Computed values

GaIr₅Sc₂B₂ (P4/mbm, tetragonal) / DFT-r2SCAN / magnetic moment 0.00 μB/atom
ThZnN₂ (R-3m, rhombohedral) / DFT-r2SCAN / magnetic moment 0.00 μB/atom
SnBi₄S₇ (P-3m1, trigonal) / r2SCAN+rVV10 / magnetic moment 0.00 μB/atom
RhNi₂H₃ (I4/mmm, tetragonal) / DFT-r2SCAN / magnetic moment 0.10 μB/atom
HCN (Imm2, orthorhombic) / rev-vdW-DF2 / magnetic moment 0.00 μB/atom
Be₂ZnBaO₄ (P-62c, hexagonal) / DFT-r2SCAN / magnetic moment 0.00 μB/atom
FrRb2GeF7 (P4/mbm) / DFT-r2SCAN / magnetic moment 0.00 μB/atom
ZrCu2Zn (Fm-3m) / DFT-PBEsol / magnetic moment 0.00 μB/atom
Al₂TcMo₂Si₄ (C222, orthorhombic) / DFT-PBEsol / magnetic moment 0.00 μB/atom
Al₄ScB (P6/mmm, hexagonal) / DFT-r2SCAN / magnetic moment 0.00 μB/atom
NaPH₂Se₄ (Fdd2, orthorhombic) / r2SCAN+rVV10 / magnetic moment 0.00 μB/atom
Cs2AgSbCl6 double perovskite (Fm-3m) / DFT-r2SCAN / magnetic moment 0.00 μB/atom
HfTe₄ (P4/nmm, tetragonal) / rev-vdW-DF2 / magnetic moment 0.00 μB/atom
CaPtAs (P-6m2) / DFT-r2SCAN / magnetic moment 0.00 μB/atom
HgTe₂O₅ (P2₁, monoclinic) / DFT-r2SCAN / magnetic moment 0.00 μB/atom
LiRh3 (Imm2) / DFT-r2SCAN / magnetic moment 0.00 μB/atom
NbPdRbS₃ (Cmcm, orthorhombic) / DFT-r2SCAN / magnetic moment 0.00 μB/atom
NaSc(CN2)2 (P2/m) / r2SCAN+rVV10 / magnetic moment 0.00 μB/atom
RbAuCrO4 (Cmcm) / r2SCAN+rVV10 / magnetic moment 0.00 μB/atom
PdLaGe (Pnma, orthorhombic) / DFT-r2SCAN / magnetic moment 0.00 μB/atom
BiMgNa (P6₃mc, hexagonal) / DFT-r2SCAN / magnetic moment 0.00 μB/atom
ThLaP₂ (R-3m, rhombohedral) / DFT-PBEsol / magnetic moment 0.00 μB/atom
Bi₂O₂S (Pnnm, orthorhombic) / DFT-r2SCAN / magnetic moment 0.00 μB/atom
In₂Ca₃As₄ (Pnnm, orthorhombic) / r2SCAN+rVV10 / magnetic moment 0.00 μB/atom